[HSE06 hybrid DFT] CsFeP2O7 [P21/c]: clamped-ion dielectric permittivity ε(∞) = 2.94, optical refractive index = 1.71, optical birefringence = 0.024, below-gap reflectance = 0.069, electronic polarizability α_e = 14.7 Å³ per formula unit
[r2SCAN meta-GGA] YCoB2 [Pnma] (remark: may be too low, without LO-TO splitting): highest phonon frequency ω_max = 925 cm^-1
[r2SCAN meta-GGA] U3O8(OH)2 [P-1]: ν of the strongest IR band = 3560 cm^-1, integrated molar absorption coefficient of the strongest IR band = 2733 km/mol, infrared intensity sum = 16053 km/mol, max. polar LO freq. = 3583 cm^-1
[r2SCAN+rVV10] LaZnSbS [R-3m]: r.m.s. amplitude of thermal vibration of S along the c-axis at T = 298 K = 0.103 Å, rms displacement of S perpendicular to c at 298 K = 0.099 Å
[r2SCAN + SOC] SrYAgTe2S [Cmcm], p-type carriers (remark: The undoped crystal's own electrons and holes change the coefficient by 10 μV/K or more up to 10¹⁸ per cm³ at 900 K, and the second set's often at heavier doping and lower temperature too. Those values hang on the gap, and on giving electrons and holes the same relaxation time. r2SCAN usually makes a gap too narrow. HSE06 gives these bands a gap of 1.39 eV): peak relaxation-time-normalized power factor at 300 K = 7.3 ×10¹⁰ W/(m K² s), peak relaxation-time-normalized power factor at 600 K = 17 ×10¹⁰ W/(m K² s), peak relaxation-time-normalized power factor at 900 K = 26 ×10¹⁰ W/(m K² s)
[r2SCAN meta-GGA] ZnAl2GeN4 [I-42m]: dE_g/dT at 300 K = -0.45 meV/K, band gap ZPR = -338 meV, total bandgap shift (zero-point + thermal) at 300 K = -403 meV, thermal shift of the energy gap on going from 0 to 300 K = -65 meV, average electronic contribution to the dielectric constant = 4.90
[r2SCAN + SOC] Sr2BiSbO6 [C2/m], electrons: Seebeck coefficient S at T = 600 K and doping concentration 1e+18 cm⁻³ = -564 μV/K, Seebeck coefficient S at T = 600 K and doping concentration 1e+19 cm⁻³ = -369 μV/K, Seebeck coefficient S at T = 600 K and doping concentration 1e+20 cm⁻³ = -196 μV/K, Seebeck coefficient S at T = 600 K and doping concentration 1e+21 cm⁻³ = -90 μV/K
[r2SCAN meta-GGA] Mg3Ga2S6 [R3]: frequency of the most intense Raman mode = 163 cm^-1, percent area of the most intense Raman band = 47, scattering efficiency of the most intense Raman band = 330 ×10⁻⁹ per cm per sr, Raman efficiency (total) = 690 ×10⁻⁹ per cm per sr, average electronic contribution to the dielectric constant = 4.38
[r2SCAN meta-GGA] MgPt5As [P4/mmm]: intraband plasma frequency Ω_p = 4.3 eV, root-mean-square Fermi velocity = 0.54 ×10⁶ m/s, ω_log = 12 meV, Allen–Dynes root-mean-square phonon frequency ω_2 = 14 meV, λ⟨(ħω)²⟩ = 47 meV², phonon energy ħω where cumulative λ(ω) reaches λ/2 = 12 meV
[r2SCAN+rVV10] Zn(BF4)2 [C2/c] (remark: without LO-TO splitting): highest-frequency Γ mode without LO–TO splitting = 1262 cm^-1
[r2SCAN+rVV10] TaNiS5 [Cmcm]: root-mean-square displacement of Ni along one axis at 0 K = 0.040 Å, root-mean-square displacement of Ta along one axis at 0 K = 0.030 Å, root-mean-square displacement of S along one axis at 0 K = 0.050 Å
[r2SCAN meta-GGA] MgZn3(CO3)4 [R-3]: clamped-ion dielectric permittivity ε(∞) = 3.09, lattice contribution to the permittivity ε_latt = 5.70, optical refractive index = 1.76, optical birefringence = 0.218, below-gap reflectance = 0.075, electronic polarizability α_e = 18.3 Å³ per formula unit
[HSE06 + SOC] cubic CsSrCl3 [Pm-3m], holes: peak relaxation-time-normalized power factor at 300 K = 24 ×10¹⁰ W/(m K² s), peak relaxation-time-normalized power factor at 600 K = 41 ×10¹⁰ W/(m K² s), peak relaxation-time-normalized power factor at 900 K = 46 ×10¹⁰ W/(m K² s)
[r2SCAN+rVV10] sudovikovite (PtSe2): phonon free energy F_ph(50 K) = 30 meV per atom, phonon free energy F_ph(100 K) = 26 meV per atom, phonon free energy F_ph(200 K) = 7 meV per atom, phonon free energy F_ph(298 K) = -23 meV per atom, phonon free energy F_ph(600 K) = -157 meV per atom, phonon free energy F_ph(1000 K) = -396 meV per atom
[r2SCAN meta-GGA] CuPtO2 [Pmna], 300 K: frequency ω at which the normalized cumulative κ_L of 100 nm grains reaches 50% = 91 cm^-1, frequency ω at which the normalized cumulative κ_L of 100 nm grains reaches 90% = 190 cm^-1
[r2SCAN+U] Ba3Mn2HfO9 [P63/mmc], at 600 K: lattice contribution to the thermal conductivity parallel to a = 3.0 W m-1 K-1, lattice thermal conductivity along the b axis = 3.0 W m-1 K-1, lattice thermal conductivity κ_l in the c direction = 3.6 W m-1 K-1